First-principles data

- Pd2In in #62: the RPA on formation and cohesion (on PBEsol's orbitals) cohesive energy in the random-phase approximation 3.73 eV atom⁻¹
- SrZn2As2 in #164: the RPA on formation and cohesion (on PBEsol's orbitals) cohesive energy in the random-phase approximation 2.63 eV atom⁻¹
- Sc2Pd2In in #127: the RPA on formation and cohesion (on PBEsol's orbitals) cohesive energy in the random-phase approximation 4.20 eV atom⁻¹
- ScZrB4 in P6/mmm: the RPA on formation and cohesion (on PBEsol's orbitals) cohesive energy in the random-phase approximation 6.24 eV atom⁻¹
- NaIn in #227: the RPA on formation and cohesion (on PBEsol's orbitals) cohesive energy in the random-phase approximation 1.85 eV atom⁻¹
- cubic KClO4 in #216: the RPA on formation and cohesion (on PBEsol's orbitals) cohesive energy in the random-phase approximation 2.47 eV atom⁻¹, energy of formation from the elements within the RPA -0.56 eV atom⁻¹ [lab value: KClO4 (Pnma): formation enthalpy = -433.46 kJ/mol, or -0.74875 eV/atom (298 K)]
- Ti2TcAl in #123: the RPA on formation and cohesion (on PBEsol's orbitals) cohesive energy in the random-phase approximation 5.21 eV atom⁻¹
- CsCl-type MgPd in #221: the RPA on formation and cohesion (on PBEsol's orbitals) cohesive energy in the random-phase approximation 3.20 eV atom⁻¹, energy of formation from the elements within the RPA -0.74 eV atom⁻¹